Zr_Ru in a-Ru80P20, mean across local environments, one per site | r2SCAN (remark: not checked against measurements; a learned potential made the glass; only 2 sites gave a value; sites were chosen for an easy hop of the host's atom) | binding energy to a neighbouring Ru vacancy (positive if they attract) 0.30 eV
Pt on Ru's site in amorphous Ru50Zr50, mean over sites | PBEsol on r²SCAN geometries (remark: not checked against measurements; a learned potential made the glass; sites were chosen for an easy hop of the host's atom) | binding energy to a neighbouring Ru vacancy (positive if they attract) 0.03 eV | barrier to hop into a neighbouring Ru vacancy 0.99 eV